DFT results

At the ωB97X-D3(BJ) level, the transition state of the gas-phase ligand exchange Cu(Me-amd) + AlCl3 → CuCl + Al(Me-amd)Cl2 (singlet path, step 2 of 2; Me-amd: N,N'-dimethylacetamidinate) shows an aluminum–nitrogen distance for the bond that the reaction forms of 1.93 Å and a Mayer bond order of the new Al–N bond made by the reaction of 1.01. At the transition-state theory on r2SCAN+rVV10 level, the reaction MoOCl4 → MoOCl3* + Cl* on amorphous MoO$_{3}$ slab with a surface OH density of 4.1 per nm², modeling the native oxide on molybdenum (1.46 nm² cell, gas at 10 Pa) (remark: this method missed its lab check on sticking probabilities; from a constrained structure, not a true saddle; one patch of a glass that a learned potential made; the product can fall back, so it assumes a further step that takes 1 s; with estimated vibrations) shows a log10 of net reaction events per site per second at 150 °C, disregarding competing reactions of -2.7, a log10 of net reaction events per site per second at 250 °C, disregarding competing reactions of -4.8, a log10 of net reaction events per site per second at 350 °C, disregarding competing reactions of -6.3 and a log10 of net reaction events per site per second at 450 °C, disregarding competing reactions of -7.3. According to r2SCAN on r2SCAN+rVV10 geometries, a surface N atom (bonded to 2 H and Si, and to C of the adsorbate; donating 2 H bonds to N; 0.1 Å below the adsorbate-free surface's top heavy atom) beside intact adsorbed hexafluoroacetylacetone (enol) on β-Si$_{3}$N$_{4}$(0001) (6.0 NH$_{2}$/nm², 6.0 NH/nm²) (coverage 0.67 per nm²) (remark: at best metastable, as a reacted form is lower) has a ground-state q$_{Bader}$(N) of -1.44 e and a Q$_{Bader}$ of N (final state, incl. core-hole charge) of -1.37 e. At the HSE06 on r2SCAN geometries level, an O atom (bonded to 4 In; 2.81 Å from the defect) at interstitial H (charge +1; as a hydroxyl; nearest metals In at 2.5 Å, In at 2.7 Å, In at 2.7 Å, In at 2.9 Å and In at 3.2 Å) in amorphous oxide of In and Ga in the atomic ratio 3:1 (remark: such values missed their lab check; a learned potential made the glass) shows a ¹⁷O quadrupolar coupling constant C_Q of 4.12 MHz.